Calculated properties

reaction in water in which the HO2⁻ anion oxidizes the Si–H bond of SiF3-H, 3 further explicit waters, etchant at 1 mol/L, multistep oxidation / r2SCAN-D4/SMD//B3LYP-D4 (remark: this method missed its lab check; the change with temperature is unreliable) / log10(k_Eyring/s⁻¹) per bond at 80 °C with 1 mol/L etchant 8.8